First-principles data

With RPBE ΔSCF on r²SCAN+rVV10 geometries, we obtain for a surface W atom (bonded to 10 W, and to O and 2 N of the adsorbate; 0.1 Å above the adsorbate-free surface's top heavy atom) beside intact adsorbed N2O on clean W(110) (at a coverage of 0.88/nm²) (remark: its lab check passed, but had no case like this; at best metastable, as a reacted form is lower) a W 4f7/2 core-level binding energy relative to E_F (calibrated against one experimental peak) of 31.69 eV and a W 4f7/2 chemical shift referenced to the substrate's own W 4f7/2 line of 0.29 eV.